Compound	Space group	Case	Functional	Remark	Result
Ru₅Pt₄	I4/mmm	iron at the platinum position (Fe(Pt)), substitution level 1/12	DFT-r2SCAN	-	D(E) averaged from about 0.4 eV below to about 0.4 eV above E_F 0.903 states/eV per atom; spin polarization around the Fermi energy 0.39 %; net spin magnetisation per cell 1.555 μ_B; maximum site-projected spin moment 3.162 μ_B
Hf₂TiTe₆	P3̄m1	iodine at the tellurium position (I(Te)) (site 1 of 3), substitution level 1/24	rev-vdW-DF2	-	D(E) averaged from about 0.4 eV below to about 0.4 eV above E_F 0.402 states/eV per atom
Mg₇Au	Fm3̄m	neutral nitrogen interstitial (Nᵢ), simulation box of 64 atoms	r2SCAN+D3(BJ)-ATM	doubtful: the cell's symmetry or starting geometry may have kept it from a lower structure	D(E) averaged from about 0.4 eV below to about 0.4 eV above E_F 0.388 states/eV per atom
BaAl2Sn2	P4/nmm	neutral Ba vacancy, 30-atom cell	optB88-vdW	-	D(E) averaged from about 0.4 eV below to about 0.4 eV above E_F 0.345 states/eV per atom
AgTeF₆	P3̄1c	selenium at the tellurium position (Se(Te)), substitution level 1/4	MS0	-	D(E) averaged from about 0.4 eV below to about 0.4 eV above E_F 0.190 states/eV per atom
AuAg₅Zn₆	P1̄	neutral silver vacancy defect (Vac(Ag)) (site 1 of 3), simulation box of 24 atoms	DFT-PBEsol	doubtful: the k-mesh, or the interpolation on it, may be too coarse	D(E) averaged from about 0.4 eV below to about 0.4 eV above E_F 0.265 states/eV per atom
Ca₂MnAlO₅	Ima2	nitrogen at the oxygen position (N(O)) (next to 2 Al), substitution level 1/20	optPBE-vdW	-	D(E) averaged from about 0.4 eV below to about 0.4 eV above E_F 0.099 states/eV per atom; spin polarization around the Fermi energy 64.32 %; net spin magnetisation per cell 14.98 μ_B; maximum site-projected spin moment 3.389 μ_B
MoRuGe4	P21/m	-	DFT (LDA)	-	D(E) averaged from about 0.4 eV below to about 0.4 eV above E_F 0.432 states/eV per atom
Sc₅CSe₄	I4/m	phosphorus at the selenium position (P(Se)), substitution level 1/12	DFT-PBEsol	-	D(E) averaged from about 0.4 eV below to about 0.4 eV above E_F 0.433 states/eV per atom
TiWCo₄	P6̄m2	neutral cobalt vacancy defect (Vac(Co)) (site 3 of 3), simulation box of 36 atoms	DFT-PBEsol	-	D(E) averaged from about 0.4 eV below to about 0.4 eV above E_F 1.421 states/eV per atom; spin polarization around the Fermi energy -3.41 %; net spin magnetisation per cell 8.36 μ_B; maximum site-projected spin moment 0.941 μ_B
RuCuAl2	Fm-3m	Cd substituting for Al, 1 in 16	rev-vdW-DF2	-	D(E) averaged from about 0.4 eV below to about 0.4 eV above E_F 0.435 states/eV per atom
corundum-type V2O3	R-3c	Zr substituting for V, 1 in 16	DFT-PBEsol	doubtful: the cells may be in different spin or electronic states, so their differences needn't come from the stated change	D(E) averaged from about 0.4 eV below to about 0.4 eV above E_F 0.555 states/eV per atom; spin polarization around the Fermi energy 27.32 %; net spin magnetisation per cell 16.23 μ_B; maximum site-projected spin moment 1.020 μ_B